Computed values

Formula & System & Functional & Remark & Result \\
\hline
a bilayer of ZrSSe (Se-Zr-S from the bottom) on ZrSe2 in AbC BaC stacking & sites lettered from the bottom, anions in capitals, strained to a common lattice & HSE06-D3(BJ) on r²SCAN+rVV10 geometries & not checked against measurements; sensitive to the layer spacing, which this method didn't relax & relative stacking energy (AbC AcB set to zero) 2.21 meV per unit cell \\
bilayer of BiTeCl (Cl-Bi-Te from the bottom) on BiTeCl (Te-Bi-Cl from the bottom) midway between AbC AcB and AbC BaC stacking & registry given bottom first, anions in caps & HSE06-D3(BJ) on r²SCAN+rVV10 geometries & not checked against measurements; sensitive to the layer spacing, which this method didn't relax & relative stacking energy (AbC AcB set to zero) 33.93 meV per unit cell \\
two-layer ZrSSe on SnS$_2$ heterostructure in the AbC BaC stacking, with S-Zr-Se sequence from the bottom in the top layer & bottom-up stacking notation, uppercase anions, strained into a commensurate 1×1 cell & LDA & not checked against measurements & relative stacking energy (AbC AcB set to zero) -24.69 meV per unit cell; interlayer spacing d (between the facing atomic planes) 2.775 angstrom; potential step ΔV (upper minus lower vacuum) -67.9 mV; interlayer shear phonon frequency with the layers treated as rigid 20.3 cm^-1; rigid-layer breathing mode frequency 38.8 cm^-1 \\
two-layer SnSSe on SnSe$_2$ heterostructure in the AbC BaC stacking, with Se-Sn-S sequence from the bottom in the top layer & bottom-up stacking notation, uppercase anions, strained into a commensurate 1×1 cell & r²SCAN+rVV10 & not checked against measurements & relative stacking energy (AbC AcB set to zero) 4.42 meV per unit cell; interlayer spacing d (between the facing atomic planes) 3.159 angstrom; potential step ΔV (upper minus lower vacuum) -309.0 mV; interlayer shear phonon frequency with the layers treated as rigid 15.8 cm^-1; rigid-layer breathing mode frequency 26.9 cm^-1; net electron gain of the top layer from the bottom layer 0.13 ×10¹² cm⁻² \\
antiparallel bilayer of CdI2-type CaBr2 midway between AbC AcB and AbC BaC stacking & registry given bottom first, anions in caps & HSE06-D3(BJ) on r²SCAN+rVV10 geometries & not checked against measurements; sensitive to the layer spacing, which this method didn't relax & relative stacking energy (AbC AcB set to zero) 21.67 meV per unit cell \\
ZrSSe-on-SnSe$_2$ heterobilayer at a fractional upper-layer shift of 7/12 of the long unit-cell diagonal from the AbC CbA registry, ZrSSe ordered Se-Zr-S bottom to top & AbC AcB at 1/3, sites lettered bottom first, anions capitalized, common strained lattice & r²SCAN+rVV10 & not checked against measurements & relative stacking energy (AbC AcB set to zero) 0.17 meV per unit cell; interlayer spacing d (between the facing atomic planes) 3.196 angstrom; potential step ΔV (upper minus lower vacuum) 11.1 mV \\
SnSSe (S-Sn-Se from the top) on SnS$_2$ halfway between AbC AcB and AbC BaC stacking & bottom-up stacking notation, uppercase anions, strained into a commensurate 1×1 cell & HSE06-D3(BJ) on r²SCAN+rVV10 geometries & not checked against measurements; sensitive to the layer spacing, which this method didn't relax & relative stacking energy (AbC AcB set to zero) 26.01 meV per unit cell \\
180°-rotated stack of monolayer CdCl$_2$ on monolayer HfSe$_2$ with AbC CbA registry & bottom-up stacking notation, uppercase anions, strained into a commensurate 1×1 cell & optB86b-vdW & not checked against measurements; sensitive to the choice of valence shells & relative stacking energy (AbC AcB set to zero) 65.73 meV per unit cell; interlayer spacing d (between the facing atomic planes) 3.631 angstrom \\